DFT results

compound; space group; functional; formation energy [eV per atom]
CsNa2VSe4; I-42m; PET-MAD-S 1.6+D3(BJ) (machine-learned potential); -1.14
CaScSeS; R3m; BEEF-vdW; -1.90